{"compound": "As8 Ge3 Hg2 Mg2 Pb1", "space_group": "C2", "method": "PET-OMat-S (machine-learned potential)", "transverse elastic wave velocity in the polycrystal [km/s]": 1.979, "Debye temperature (elastic) [K]": 218.8}
{"compound": "ordered W0.5Mo0.5Si", "space_group": "P4mm", "system": "(110) surface plane, 8.9 Å film", "method": "HSEsol", "theoretical band-gap energy [eV]": 0.0}
{"compound": "TaW3S4Se4", "space_group": "Cm", "system": "Sb substituting for Se (site 4 of 4), 1 in 8", "method": "rVV10", "DOS within ~0.4 eV of EF [states/eV per atom]": 0.271}
{"compound": "lithium iridium silicide (Li2IrSi3)", "space_group": "P63/mmc", "system": "neutral Si_Li, 36-atom cell", "method": "HSE06", "DOS within ~0.4 eV of EF [states/eV per atom]": 0.153}
{"compound": "Cd4 S5 Se1 Sn4 Te2", "space_group": "I4mm", "method": "r2SCAN", "mean atomic volume [A^3/atom]": 25}
{"compound": "Sc3Ga4Ge2", "space_group": "P-62m", "method": "PET-MAD-S 1.6 (machine-learned potential)", "compression modulus [GPa]": 80}
{"compound": "rubidium palladium selenide (Rb2PdSe2)", "space_group": "Immm", "method": "r2SCAN", "cell parameter a [Å]": 3.806, "lattice constant b [Å]": 7.666, "c lattice constant [Å]": 10.15, "crystallographic density Dx [g/cm3]": 4.882, "nearest-neighbor distance averaged over all atoms [Å]": 2.904, "shortest interatomic distance [Å]": 2.506}
{"compound": "yttrium carbide (YC2)", "space_group": "C2/m", "system": "neutral V_C (next to 1 C), 24-atom cell", "method": "HSE06", "DOS within ~0.4 eV of EF [states/eV per atom]": 0.132}
{"compound": "barium copper oxide (Ba3Cu2O6)", "space_group": "I4/mmm", "system": "(101) surface plane, 3.8 Å film", "method": "vdW-DF-cx", "work function φ [eV]": 3.9}
{"compound": "HfTeHI", "space_group": "R3m", "system": "sheet, 2 layers", "method": "TASK", "harmonic mean of the directional hole effective masses [m0]": 0.613}
{"compound": "gold indium tin antimonide (Au4InSnSb2)", "space_group": "I4/mmm", "method": "r2SCAN", "cell parameter a [Å]": 5.669, "c lattice constant [Å]": 11.49, "crystallographic density Dx [g/cm3]": 11.38, "nearest-neighbor distance averaged over all atoms [Å]": 2.834, "shortest interatomic distance [Å]": 2.834}
{"compound": "HfTiAl4", "space_group": "F-43m", "system": "neutral Ti vacancy, 48-atom cell, from the pure elements", "method": "r2SCAN", "E_form [eV]": 2.9}